Simulation summary

compound, system, functional, remark, energy of the initial state with respect to the neutral site plus free HF [eV]
oxygen vacancy (V_O) in the vicinity of the Si₄O₅N₂/Si(001) interface, "0.8 Å into the amorphous Si4O5N2 from interface 1, total charge 0, reaction: among the atoms of Si-Si + HF, a step that breaks F-H and forms Si-F and Si-H", RPBE, one path at one site in one model; an end point may not be fully relaxed; may include a change elsewhere in the stack; not checked against measurements, 0.95